First-principles data

Compound & System & Method & Remark & Mean H-Ti ICOHP (added H bonded to 1 Si and 1 Ti) [eV] & Mean H-Ti bond order ICOBI (added H bonded to 1 Si and 1 Ti) & Mean H-Si ICOHP (added H bonded to 1 Si and 1 Ti) [eV] & Mean H-Si bond order ICOBI (added H bonded to 1 Si and 1 Ti) \\
\hline
a rearranged form of bare C54-TiSi2(001), after adsorbing 11.5 H per nm² & 1.57 nm² cell & r2SCAN+rVV10 & a rebuilt layer, which a real surface needn't reach; from a provisional projection & -1.42 & 0.24 & -4.32 & 0.56 \\